compound	symmetry	system	theory	remark	net magnetic moment [μB per atom]	expt.
CoAl2	P-3m1	(11-20) surface plane, film 5.5 angstroms in thickness	BLYP	-	0.29	-
orthorhombic CrB	-	(001) surface plane, film 8.7 angstroms in thickness	DFT (PBEsol)	-	0.19	-
MnFe2Co2Ni7	P2/m	-	DFT (PBEsol)	-	1.29	-
CoFe	P2/c	(001) surface plane, film 3.4 angstroms in thickness	DFT (r2SCAN)	-	2.45	-
CoAg	P-6m2	(11-20) surface, 6.8 Å film	DFT (PBE)	-	0.85	-
TiBr3	R-3	sheet, 2 layers	DFT (r2SCAN)	-	0.25	-
VAsBr	P3m1	-	HSEsol	-	0.33	-
FeCoNi	Imm2	(010) surface, 5.3 Å film	DFT (PBEsol)	-	1.74	-
NiFe	Pmma	(001) surface plane, film 17.2 angstroms in thickness	DFT (PBEsol)	-	1.60	-
TiCoGe	P-62m	-	DFT (PBEsol)	-	0.05	-
alpha-Fe	-	(111) surface plane, film 8.9 angstroms in thickness	DFT (PBEsol)	-	2.40	-
VPBr	P6_3mc	-	DFT-LDA	-	0.06	-
Bh CoPt	-	-	revPBE	-	1.10	CoPt (CuAu type, P4/mmm): saturation moment per atom = 1 μB (0 K, ordered state)
NiAs-type CrTe	-	-	DFT (PBE)	-	1.92	saturation moment per atom = 1.2 μB (extrapolated to 0 K)
CdNiSe2	R3m	(11-20) surface plane, film 6.1 angstroms in thickness	DFT (r2SCAN)	-	0.34	-
Cu	-	(111) thin film, ~10 Å thick, outermost Cu replaced by Ni	PW91	-	0.10	-
TiVTe4	P2/m	two-dimensional structure, 1-layer	DFT-LDA	-	0.18	-
Fe3Sn	Fm-3m	(110) surface, 6.3 Å film	DFT (PBEsol)	-	1.83	-
ilmenite TiFeO3	R-3	-	DFT (r2SCAN)	-	0.80	-
Mg4Cr4P4BrCl3	Imm2	-	DFT (PBEsol)	-	1.00	-
VCo3	I4/mmm	(100) surface plane, film 5.2 angstroms in thickness	DFT-LDA	doubtful	0.47	-
Na2MnN2	P-3m1	-	DFT (r2SCAN)	-	0.47	-
Pt3Ni4	C2/m	(100) surface plane, film 10.7 angstroms in thickness	DFT (r2SCAN)	-	0.65	-
RhCo	P-6m2	(11-20) surface plane, film 7.9 angstroms in thickness	DFT (PBEsol)	-	1.25	-
β-FeB	Pnma	(010) surface plane, film 8.8 angstroms in thickness	rev-vdW-DF2	-	0.58	-
EuZn3	Fm-3m	-	PW91	-	1.70	-
Co	Fm-3m	-	DFT (r2SCAN)	-	1.86	saturation moment per atom = 1.7 μB (close-packed cubic)
LaCo3Ni2	Cmmm	-	DFT-LDA	-	0.79	-
FeCoNi2	P4mm	(110) surface, 5.2 Å film	DFT (PBEsol)	-	1.46	-
WC-type VC	-	(11-20) surface plane, film 9.8 angstroms in thickness	DFT (PBEsol)	-	0.09	-
Co3B	Pnma	(001) surface plane, film 4.3 angstroms in thickness	r2SCAN+rVV10	-	1.12	-
Na2IrO3	C2/m	-	DFT (PBE)	-	0.17	-